Calculated properties

OCH3-terminated α-cristobalite SiO2(101) (4.9 OCH3/nm²), tricarbonyl(trimethylenemethane)ruthenium adsorbed, 1.63 nm² supercell / r2SCAN+rVV10 / shortest distance from the molecule's H to the surface's Si: 3.05 angstrom / Q_Bader(adsorbate): 0.00 e
β-Si3N4(0001) slab with coverages of 6.0 nm⁻² for Si-H and 6.0 nm⁻² for NH, (cyclopentadienyl)tris(dimethylamido)hafnium adsorbed, 1.50 nm² supercell / r2SCAN+rVV10 / shortest distance from the molecule's H to the surface's Si: 2.87 angstrom / Q_Bader(adsorbate): 0.00 e